DFT results

PW91 run on PbSc2Te4, atomically thin sheet finished: ionization energy = 5.49 eV
WC run on Sb2SeTe2, atomically thin sheet (remark: doubtful) finished: ionization energy = 4.97 eV
r²SCAN run on HgCl2 (mercuric chloride), atomically thin sheet, on the lattice of CdCl2 finished: ionization energy = 7.95 eV
HSE03 run on WMoSe4, atomically thin sheet, +1% biaxial strain in its plane finished: ionization energy = 5.58 eV
HSE06@PBE run on MoSeTe, atomically thin sheet, +3.6% biaxial strain in its plane finished: ionization energy = 5.30 eV
HSE06@PBE run on Sn2S3Se, atomically thin sheet, +3% biaxial strain in its plane (remark: doubtful) finished: ionization energy = 6.96 eV
GGA-PBEsol run on BiSb5Se3Te6, atomically thin sheet, -0.75% uniaxial strain along a shortest lattice vector (remark: doubtful: the k-points may have missed a band edge, or a crossing of bands) finished: ionization energy = 5.00 eV
GGA-PBE run on BiSbSTe2, atomically thin sheet (remark: doubtful) finished: ionization energy = 5.89 eV